Calculated properties

Within DFT (PBE), matlockite-type SrFBr (P4/nmm) (uniaxially strained by -3% along [110], zero transverse strain) is found to have an E_strain of 5.650 meV per atom and a σ_uniaxial (tensile > 0) of -2.556 GPa. Ca4Mg7Zn (Amm2) (+2% biaxial strain in the (001) plane) was studied in MACE-MPA-0 (machine-learned potential), where its E_strain equals 4.071 meV per atom and its average in-plane normal stress (+ tensile, − compressive) equals 1.162 GPa. Within DFT (PBEsol), ordered HgSe₀.₇₅S₀.₂₅ (P4̄3m) ((001) in-plane biaxial strain of -1.2%) is found to have an E_strain of 0.989 meV per atom and an average in-plane normal stress (+ tensile, − compressive) of -0.472 GPa. Within PET-OMAD-S (machine-learned potential), beta-CsCl (ε_[110] = -1%, uniaxial) is found to have an E_strain of 0.184 meV per atom and a σ_uniaxial (tensile > 0) of -0.135 GPa. Fe₂O₃ (R3̄c) (ε_[11̄00] = +1.5%, uniaxial) was studied in rigid-ion Morse (force field), where its E_strain equals 1.845 meV per atom and its σ_uniaxial (tensile > 0) equals 4.165 GPa. AlH₃ (R3̄c) ((0001) in-plane biaxial strain of -0.8%) was studied in MACE-MPA-0 (machine-learned potential), where its E_strain equals 0.267 meV per atom and its average in-plane normal stress (+ tensile, − compressive) equals -0.611 GPa. gamma-Si3N4 (Fd-3m) (-0.75% biaxial strain in the (001) plane) was studied in non-SCC DFTB (tight binding), where its E_strain equals -3.001 meV per atom and its average in-plane normal stress (+ tensile, − compressive) equals 3.812 GPa. Lu₄ScGaAl₂O₁₂ (R3) (uniaxially strained by +2.4% along [11̄00], zero transverse strain) was studied in SevenNet-0 (machine-learned potential), where its E_strain equals 6.149 meV per atom and its σ_uniaxial (tensile > 0) equals 6.862 GPa. Within MACE-MPA-0 (machine-learned potential), Li₁₆Ta₂N₈O (R3̄) ((0001) in-plane biaxial strain of +0.75%) is found to have an E_strain of 0.568 meV per atom and an average in-plane normal stress (+ tensile, − compressive) of 1.194 GPa. SnPb₂SeTe₂ (P3̄m1) (ε_[112̄0] = +1.2%, uniaxial) was studied in SevenNet-0 (machine-learned potential), where its E_strain equals 0.633 meV per atom and its σ_uniaxial (tensile > 0) equals 0.510 GPa. Within DFT (r2SCAN), monoclinic NaOH (P2₁/m) ((001) in-plane biaxial strain of -1%) is found to have an E_strain of 0.749 meV per atom and an average in-plane normal stress (+ tensile, − compressive) of -1.187 GPa. CoNiCu (Cm) (uniaxially strained by -3% along [010], zero transverse strain) was studied in DFT (PBEsol) (remark: doubtful), where its E_strain equals 11.36 meV per atom. Within CHGNet 0.3.0 (machine-learned potential), Th2Co17 (R-3m) (+1.5% uniaxial strain along [11-20]) is found to have an E_strain of 1.110 meV per atom and a σ_uniaxial (tensile > 0) of 1.732 GPa. NaBiZr₂O₆ (R3) ((101̄0)-plane biaxial strain: +2%, cell clamped out of plane) was studied in MACE-MPA-0+D3(BJ) (machine-learned potential), where its E_strain equals 8.744 meV per atom and its average in-plane normal stress (+ tensile, − compressive) equals 4.773 GPa. A sheet of Ge2SSe (+1.2% biaxial strain in its plane) was studied in PET-OMat-S (machine-learned potential), where its E_strain equals 1.706 meV per atom and its mean in-plane stress (σxx + σyy)/2 (negative in compression) equals 0.514 N/m. Within DFT (PBE), Ba₂SnPbO₆ (Fm3̄m) ((001) in-plane biaxial strain of -2%) is found to have an E_strain of 10.79 meV per atom and an average in-plane normal stress (+ tensile, − compressive) of -5.561 GPa. Within DFT (r2SCAN), a 2D sheet of ZrTiS₂Se₂ (uniaxial strain εxx = +0.5%, x ∥ shortest lattice vector) is found to have an E_strain of 0.130 meV per atom and a uniaxial stress as force per unit width (positive for tension) of 0.361 N/m. Within SevenNet-0 (machine-learned potential), SbFeSe3 (R3) (-0.8% uniaxial strain along [11-20]) is found to have an E_strain of 0.231 meV per atom and a σ_uniaxial (tensile > 0) of -0.434 GPa. PbZrO₃ (Amm2) ((001)-plane biaxial strain: +2.4%, cell clamped out of plane) was studied in DFT (PBE), where its E_strain equals 15.80 meV per atom and its average in-plane normal stress (+ tensile, − compressive) equals 6.745 GPa. Within Tersoff (force field), SiO2 (Pna21) (+2.4% uniaxial strain along [001]) is found to have an E_strain of 2.671 meV per atom and a σ_uniaxial (tensile > 0) of 2.319 GPa. Within DFT (LDA), delafossite CuAlO2 (R-3m) (-1.2% biaxial strain in the (0001) plane) is found to have an E_strain of 3.273 meV per atom and an average in-plane normal stress (+ tensile, − compressive) of -4.660 GPa. Within PET-OMat-S (machine-learned potential), Pt₄Au₃ (R3m) (ε_[0001] = +2%, uniaxial) is found to have an E_strain of 2.591 meV per atom and a σ_uniaxial (tensile > 0) of 2.568 GPa. A sheet of W2MoS5Se (-0.5% uniaxial strain along a shortest lattice vector) was studied in Stillinger-Weber (force field), where its E_strain equals 0.253 meV per atom and its uniaxial stress as force per unit width (positive for tension) equals -0.568 N/m. YSc₂N₃ (Immm) (ε_[100] = +1%, uniaxial) was studied in DFT (PBEsol), where its E_strain equals 1.243 meV per atom and its σ_uniaxial (tensile > 0) equals 3.450 GPa. TiO₂ (Fd3̄m) (ε_[001] = -0.8%, uniaxial) was studied in GFN1-xTB (tight binding), where its E_strain equals 0.138 meV per atom and its σ_uniaxial (tensile > 0) equals -0.257 GPa. Within PET-MAD-S 1.6 (machine-learned potential), YScAlN₃ (Imm2) ((001) in-plane biaxial strain of +2.4%) is found to have an E_strain of 17.13 meV per atom and an average in-plane normal stress (+ tensile, − compressive) of 9.556 GPa. Sb₂Se₂Te (R3̄m) ((0001) in-plane biaxial strain of +2%) was studied in PBE+D3(BJ), where its E_strain equals 5.390 meV per atom and its average in-plane normal stress (+ tensile, − compressive) equals 1.532 GPa. Within PET-OMAD-S (machine-learned potential), Ir2GeSi (Pmn21) (-1% uniaxial strain along [100]) is found to have an E_strain of 0.150 meV per atom and a σ_uniaxial (tensile > 0) of -0.295 GPa. A 2D sheet of ordered In₀.₅Ga₀.₅Se (in-plane uniaxial ε = +1.6%, ⊥ shortest lattice translation) was studied in PET-OMat-S (machine-learned potential), where its E_strain equals 1.341 meV per atom and its uniaxial stress as force per unit width (positive for tension) equals 0.790 N/m. Within DFT (PBEsol), ordered InP₀.₄Sb₀.₆ (R3m) ((112̄0)-plane biaxial strain: -2.25%, cell clamped out of plane) is found to have an E_strain of 12.02 meV per atom and an average in-plane normal stress (+ tensile, − compressive) of -2.899 GPa. VNb₂TaO₈ (P2/m) (ε_[100] = -2%, uniaxial) was studied in MACE-MPA-0 (machine-learned potential), where its E_strain equals 1.460 meV per atom and its σ_uniaxial (tensile > 0) equals -1.870 GPa. Within PET-OMat-S (machine-learned potential), zinc-blende BP (F-43m) (-1.5% uniaxial strain along [111]) is found to have an E_strain of 3.254 meV per atom and a σ_uniaxial (tensile > 0) of -5.841 GPa.